Computed values

At the rev-vdW-DF2 level, Al(N(CH3)2)(acac) adsorbed on Al-terminated Ni2Al3(10-11) (acac: acetylacetonate) shows a maximum Al-O bond length within the adsorbate of 1.83 Å, a maximum C-O bond length within the adsorbate of 1.50 Å, an intra-adsorbate Al–N bond length of 1.93 Å and an intra-adsorbate C–N bond length of 1.48 Å.

According to HSE06 at r2SCAN's lattice, a nearest-neighbor Si$_{Ge}$–Sb$_{Ge}$ pair in argutite (germanium oxide) (charge +1, C2v symmetry, atom: the defect's Si, with 6 O as neighbours) has a highest local vibrational mode (LVM) frequency with only this atom allowed to move of 596 cm^-1.

At the DFT-HSE06 level, the point defect Bi$_{Sn}$ in rutile stannic oxide (M$_{tot}$ = 0 μ_B at q = +1, M$_{tot}$ = 1 μ_B at q = 0) (remark: such energies were too low in their lab check) shows an E$_{opt}$ (vertical), electron photoionization to the conduction band from charge 0 of 1.45 eV and a vertical optical emission energy, defect to valence band, charge 0 before capture of 1.41 eV.

At the HSE06 ΔSCF on r2SCAN+rVV10 geometries level, a Sn atom (in C6H18N3Sn; bonded to 3 N, and to 2 O of the surface) of the adsorbed product of the step O-H* + Sn(NMe2)4 → O-Sn(NMe2)3* + HNMe2 on hydroxylated hexagonal (wurtzite) ZnO(10$\bar{1}$0) with terminal OH at 3.0, bridging OH at 3.0 and H$_2$O at 3.0 per nm² (adsorbed at a surface density of 0.75 × 10¹⁴ per cm²) (remark: not checked against measurements; the product may have lower forms) shows a Sn 3d5/2 binding-energy shift from the gas-phase Sn(NMe2)4 reference (Sn bonded to 4 N) of -0.37 eV.

According to r2SCAN+rVV10//rev-vdW-DF2, the reaction Ru(Me-amd)2(CO)2* → Ru(Me-amd)(CO)2* + Me-amd* on Ru(0001) precovered with 12.6 Si per nm² (1.59 nm² cell, Me-amd: N,N'-dimethylacetamidinate) (remark: the same calculation in rev-vdW-DF2 missed its lab check on clean surfaces' barriers; the surface itself rearranges; an adsorbed state may be short-lived; the layer has a lower arrangement that the search missed; the search may have missed a lower arrangement of the layer; the path may rise further; only an estimate, as no saddle converged) has a barrier height from the adsorbed reactant to the transition state of 0.01 eV.

According to DFT-HSE06, an N vacancy near the interface of Si2N2O on Si(001) (0.2 Å into the Si from interface 1, at a site bonded to 3 Si) (remark: one site in one model) has a net spin moment of the cell at charge 0 of 1 μB, a closest Si–Si distance across the vacancy at charge 0 of 2.55 Å and a highest Hirshfeld atomic spin density, on Si, q = 0 of 0.44 μB.

According to DFT-HSE06, a nearest-neighbor S$_{Si}$–N$_{Si}$ pair in diamond cubic elemental silicon (M$_{tot}$ = 0 μ_B at q = +1, M$_{tot}$ = 1 μ_B at q = 0) (remark: depends on the cell's size; such energies were too low in their lab check) has a vertical photoluminescence energy for electron capture at charge +1 of 0.06 eV, an E$_{opt}$ (vertical), electron photoionization to the conduction band from charge 0 of 0.09 eV, a vertical optical emission energy, defect to valence band, charge 0 before capture of 1.05 eV and an optical ionization energy (vertical) for hole detrapping from charge +1 of 1.08 eV.

At the DFT-r2SCAN level, trisilicon tetranitride (No. 159) (α-Si$_3$N$_4$-type, uniaxial tension along [0001], other stresses relaxed) shows a transverse strain perpendicular to the loading direction and to [1$\bar{1}$00] at 30% tensile strain of -6.3 %.

According to rev-vdW-DF2//r2SCAN+rVV10, the reaction O-H* + TiBr4 → O-TiBr3* + HBr (first ligand exchange) on hydroxylated (001) surface of anatase TiO$_2$, bearing 4.7 terminal OH groups per square nanometre (surface cell area 1.28 nm²) (remark: not checked against measurements; other bonds change too) has a precursor-state adsorption energy before reaction (negative = bound) of -0.65 eV.

According to r2SCAN on r2SCAN+rVV10 geometries, a free-standing (101) film of 6 cation layers cut from tetragonal (P42/nmc) ZrO2 (indexed on a 3.6 × 3.6 × 5.2 Å cell, bare, doped with 1 Mg for Zr and 1 O vacancy per 45 Å² cell, dopants in the outermost cation layer) (remark: not checked against measurements) has an E$_{sol}$, Mg from rock-salt MgO, monoclinic ZrO$_2$ given off of 0.188 eV per Mg and a change in vacuum-level discontinuity on dopant incorporation (surface near the dopants minus remote surface) of -0.21 eV.

According to DFT-HSE06, the point defect Ir$_{Al}$ in wurtzite aluminium nitride (charge +1, spin 1/2, about C1 symmetry, nucleus: Al with 4 N at 1.88 to 1.92 Å, 3.23 Å from the atom with the most spin) (remark: the isotropic part lacks core polarization) has a smallest-magnitude principal component of A(²⁷Al) of 9.43 MHz, an intermediate-magnitude principal value of the ²⁷Al hyperfine tensor of 9.94 MHz and a ²⁷Al principal hyperfine constant A$_{ii}$ (largest in magnitude) of 12.4 MHz.

At the DFT-r2SCAN level, a regular O atom near the interface of SiO2 on 4H-SiC(1-100) (1.2 Å into the amorphous SiO2 from interface 2, total charge +1, reaction: H in a bond of the channel → H on the interface's O) (remark: one path at one site in one model; the bonds that change differ from those named; only H's modes are counted; not checked against measurements) shows a ΔZPE of the forward barrier for H of -0.111 eV, a ΔE$_{ZPE}$‡ (forward, D) of -0.079 eV, a zero-point energy correction to the reverse barrier for hydrogen of -0.127 eV, a change in reverse barrier height due to zero-point energy, D case of -0.090 eV, a ZPE correction to the reaction energy (H) of 0.016 eV and a zero-point vibrational energy (ZPVE) correction to the energy of reaction, deuterium case of 0.011 eV.

At the optB88-vdW on rev-vdW-DF2 geometries level, an ordered monolayer of the carboxylic acid C5H10O2 (R-COOH → RCOO* + H*, R = butyl, H* on a surface anion) on clean RuO$_2$(110) surface (remark: not checked against measurements; r2SCAN+rVV10's magnetism here may be an artefact; a small difference, which magnifies errors; at one density or more, without spin, though the layer may be magnetic) shows a ΔE$_{rxn}$ per additional molecule for a coverage change from 2.55 to 3.40 nm⁻² (exothermic if negative) of -1.6 eV.

At the HSE06 on r2SCAN geometries level, an O atom (bonded to 2 Ga and 1 Zn; 2.20 Å from the defect) at an O vacancy (charge +2; the missing O was bonded to 2 Ga and 1 Zn; nearest metals Ga at 1.9 Å, Ga at 2.1 Å, Zn at 2.5 Å, Ga at 3.4 Å and Ga at 3.5 Å) in a-Ga-Zn-O (cation ratio Ga:Zn = 2:1) (remark: such values missed their lab check; a learned potential made the glass) shows a ¹⁷O QCC (C_Q) of 5.84 MHz.

At the HSE06 on r2SCAN geometries level, an In atom (neighbours O at 2.09, 2.10, 2.18, 2.21, 2.26 and 2.51 Å; nearest metal Zn at 2.96 Å; 6.87 Å from the defect) at an O vacancy holding one H (charge 0; as H on metal; the missing O was bonded to 3 In and 1 Ga; nearest metals Ga at 1.8 Å, In at 2.3 Å, In at 2.5 Å, In at 2.8 Å and In at 3.5 Å) in non-crystalline In–Ga–Zn oxide with [In]:[Ga]:[Zn] = 10:1:1 (remark: not checked against measurements; a learned potential made the glass; it may ionize in a larger cell; this method's Ga and In couplings were 30 to 70% too small in two measured radicals; the isotropic part lacks core polarization; this form is never the stable one in HSE06) shows an isotropic hyperfine parameter a for In-115 of 149 MHz, an A$_{min}$(¹¹⁵In) (hyperfine principal value of smallest magnitude) of 144 MHz, a ¹¹⁵In A-tensor principal value (middle by absolute value) of 144 MHz and a ¹¹⁵In hyperfine coupling tensor principal component (largest in magnitude) of 159 MHz.

According to rev-vdW-DF2, an ordered monolayer of the carboxylic acid C7H5F9O2 (R-COOH → RCOO* + ½ H2, R = 1H,1H,2H,2H-perfluorohexyl) on bare Ag(111) surface (molecular coverage 2.32 nm⁻², 1 per periodic cell) (remark: this kind of calculation missed its lab check) has an adlayer thickness from the outermost atom of the uncoated surface to that of the adsorbates, disregarding hydrogen of 6.8 Å.